Simulation summary

1. Ba3CdCo2O6 (C2, no. 5), temperature: 500, grain: 50: Boltzmann equation in r2SCAN+U mean relative phonon linewidth at 500 K (BTE, r2SCAN+U) 7.50 %, wave-like tunneling fraction of the lattice thermal conductivity at 500 K from the Boltzmann transport equation with r2SCAN+U 34.00 %